DFT results

Within r2SCAN molecular dynamics, the recoil ejection of TiO from the surface of initially bare TiN(100), then modified (N replaced by O: 5.6 per nm²) (kick along the outward normal to the group TiO as a whole with ligands that it shared with its neighbours, which has 3 Ti-N, 1 Ti-O and 4 O-Ti bonds to the surface and whose Ti lies 0.27 Å below the highest atom, 0.71 nm² cell at 0 K, one trajectory after a recoil of 11.17 eV) is found to have a force pulling the TiO back (at 101.69 fs) of 0.70 eV/Å, a force pulling the TiO back (at 132.32 fs) of 0.38 eV/Å and a force pulling the TiO back (at 166.22 fs) of 0.27 eV/Å.